DFT results

Task: estimate the DFT-r2SCAN result for PbSnSTe (C2/m) (remark: doubtful: the cell's symmetry or starting geometry may have kept it from a lower structure).
Answer: a-axis lattice constant 7.562 angstrom, mass density 6.869 g/cm³ and average nearest-neighbor distance 3.042 angstrom

Q: What does DFT-PBEsol give for a (001) film of Zr3Se4 (about 12 Å thick)?
A: The a-axis lattice constant is 3.601 angstrom, the b-axis lattice constant is 14.46 angstrom, the average nearest-neighbor distance is 2.600 angstrom and the height difference Δz between the highest and lowest atoms is 10.96 angstrom.

Task: estimate the DFT-HSE06 result for the Cu_Mg defect in wolframite-type magnesium wolframate (P2/c, no. 13) (Cu doping level: 25%).
Answer: a-axis lattice constant 4.687 angstrom, b-axis lattice constant 5.723 angstrom, unit-cell edge length c 4.896 angstrom, average distance from the dopant site to its 6 nearest neighbors 2.100 angstrom and relative change in mean atomic volume 0.105 %

Q: What does DFT-r2SCAN give for tetragonal YNiAl5 (P4/mmm, no. 123)?
A: The a-axis lattice constant is 4.202 angstrom and the unit-cell edge length c is 6.800 angstrom.